{"formula": "BiVN2F2(010)", "sg": "Cmmm, #65", "case": "15.1 Å film", "xc": "DFT-LDA", "work function [eV]": 4.98}
{"formula": "α-quartz GeO2", "sg": "P3221", "case": "(0001) surface, 5.8 Å film", "xc": "DFT (PBE)", "electron affinity [eV]": 6.16}
{"formula": "Re3WS4Se4", "sg": "R3m, #160", "xc": "DFT-LDA", "density of states within about 0.4 eV of the Fermi energy [states/eV per atom]": 0.392}
{"formula": "CdZn2Te2Se", "sg": "P3m1", "xc": "Stillinger-Weber (force field)", "G_VRH [GPa]": 23.55, "Young's modulus (Voigt–Reuss–Hill average) [GPa]": 61.87, "elastic stiffness constant C11 [GPa]": 83.76, "elastic stiffness constant C12 [GPa]": 38.96, "elastic stiffness constant C13 [GPa]": 38.54, "elastic stiffness constant C33 [GPa]": 100.4}
{"formula": "TaV(100)", "sg": "Cmmm, #65", "case": "6.4 Å film", "xc": "DFT (PBEsol)", "remark": "doubtful: it includes the strain energy of another functional's geometry", "γ_surf [J m-2]": 2.86}
{"formula": "BiSb3S2Te4", "sg": "Cm", "case": "neutral Sb vacancy (site 2 of 3), 30-atom cell", "xc": "PBE+D3(BJ)", "average outward displacement of the defect's nearest neighbors [Å]": -0.137, "maximum change in position of a host atom [Å]": 0.226}
{"formula": "Zn8S7Se", "sg": "P3m1", "case": "Cl substituting for S (site 2 of 7), 14.3% Cl", "xc": "WC", "remark": "doubtful", "net μ_spin per cell [μ_B]": 0.225, "largest on-site spin moment [μ_B]": 0.104}
{"formula": "Al2GaF9", "sg": "P-3m1, #164", "xc": "DFT (PBEsol)", "K0 [GPa]": 127}
{"formula": "MgSeO", "sg": "R3, #146", "case": "nitrogen-on-oxygen substitution (site 2 of 2), 1 in 8", "xc": "DFT (PBE)", "lattice parameter a [Å]": 8.019, "mean dopant–neighbour distance over the 4 closest atoms [Å]": 2.043, "volume change per atom [%]": 0.594}
{"formula": "CrMoCN", "sg": "P-6m2", "case": "(11-20) surface, 4.2 Å film", "xc": "r2SCAN meta-GGA", "remark": "doubtful", "work function [eV]": 4.14}
{"formula": "GeBiScTe4", "case": "neutral vacancy on the scandium sublattice in a sheet, 28-atom cell", "xc": "DFT (PBEsol)", "remark": "doubtful: the cell, or its vacuum, may be too small for this result", "distance between the outermost atomic planes [Å]": 10.92, "average outward displacement of the defect's nearest neighbors [Å]": 0.158, "maximum change in position of a host atom [Å]": 0.823}
{"formula": "ordered Sn0.5Si0.5O2", "sg": "Cmmm, #65", "case": "neutral lithium interstitial, 24-atom cell", "xc": "DFT (PBEsol)", "calculated largest energy gap near the Fermi level [eV]": 2.150, "calculated energy of the lowest unoccupied state relative to the highest occupied state [eV]": 0.000}
{"formula": "ordered W0.5Mo0.5Te0.5Se1.5", "case": "2D sheet", "xc": "HSE06@PBE", "IP [eV]": 5.12}
{"formula": "PbSbAsO6", "sg": "P312, #149", "xc": "MS2", "remark": "doubtful: it includes the strain energy of another functional's geometry", "enthalpy of formation [eV atom⁻¹]": -1.36}
{"formula": "TiHfCN", "sg": "R3m, #160", "case": "neutral vacancy on the hafnium sublattice, 28-atom cell, from the pure elements", "xc": "DFT-LDA", "remark": "doubtful: it includes the strain energy of another functional's geometry", "formation energy [eV]": 6.44}
{"formula": "ordered Hf0.5Zr0.5Cl4", "sg": "P2, #3", "xc": "PBE+D3(BJ)", "K0 [GPa]": 11}